Computed values

Compound; Symmetry; Method; Remark; Energy of mixing from MnSO4 and MnSeO4 in the Cmcm structure [meV/atom]
orthorhombic Mn2SeSO8; Amm2, no. 38; LDA; doubtful: it includes the strain energy of another functional's geometry; 6.418